Benchmark for Sr2GeS4 (P21/m)

Density: calculated: r2SCAN 3.52 g/cm³; HSE06 3.505 g/cm³; r2SCAN+rVV10 3.59 g/cm³ | experiment: 3.56 g/cm³ (monoclinic, calculated from X-ray cell); 3.51 g/cm³ (monoclinic)